- Mo at the Ir(111)/α-quartz SiO₂(0001) coincidence interface with O-terminated SiO₂, solute substitution for Ir at a distance of 0.7 Å from the interface plane, one solute per 0.83 nm², 13:4 surface-cell coincidence, 13.9° rotation, strain on SiO₂ -0.4% and -0.4%: DFT (r2SCAN) (remark: not checked against measurements; an idealized interface, with no sites tried inside the SiO2; the partner has distorted) segregation energy from a substitutional site in bulk Ir (negative if bound) -1.23 eV
- Ti segregated at the Σ3 (112)[11̄0] symmetric tilt grain boundary in fcc Ir, area per solute atom of 0.72 nm²: RPBE (remark: the same calculation in r2SCAN missed its lab check) segregation energy from a substitutional site in bulk Ir (negative if bound) (most stable site) 0.08 eV
- Ge at the Ir(111)/TiN(111) coincidence interface with Ti-terminated TiN, areal solute density 1/1.02 nm⁻², commensurate 16:13 surface cells, θ = 13.9°, ε(TiN) = 0.8%, 0.8%: RPBE (remark: not checked against measurements; an idealized interface, with no sites tried inside the TiN) segregation energy from a substitutional site in bulk Ir (negative if bound) (most stable site) -0.24 eV